Computed values

Compound, Symmetry, System, Theory, Remark, log10 of the hydrogen solubility (atoms per host atom) at 100 °C, log10 of the hydrogen solubility (atoms per host atom) at 400 °C, log10 of the hydrogen solubility (atoms per host atom) at 800 °C
CW, P-6m2, "H_{i} defect, 1 bar H2 atmosphere, in the absence of compound formation", RPBE on rescaled r²SCAN geometries, not checked against measurements, -16.1, -10.6, -8.1
TiN, Fm-3m, "interstitial H, under 1 bar of H2, if no compound forms", r²SCAN+rVV10 on rescaled r²SCAN geometries, not checked against measurements, -36.8, -22.0, -15.1
W, Pm-3n, "H_{i} defect, 1 bar H2 atmosphere, in the absence of compound formation", r²SCAN+rVV10 on rescaled r²SCAN geometries, -, -10.5, -7.3, -5.7
Co, P63/mmc, "interstitial H, ferromagnetic, under 1 bar of H2, if no compound forms", r²SCAN on rescaled RPBE geometries, this functional tends to overestimate metals' moments, -5.3, -4.4, -4.0